Calculated properties

Calculations on SrMg2NiF8 (space group Cmmm) with r2SCAN+U yield a quadrupole coupling size (Mg) of 6.62 MHz, a highest NQR line (Mg) of 1.80 MHz, a field gradient Vzz (Ni) of 2.68 ×10²¹ V/m², a field gradient's asymmetry (Ni) of 0.07, a quadrupole coupling size (Ni) of 10.5 MHz and a highest NQR line (Ni) of 5.24 MHz.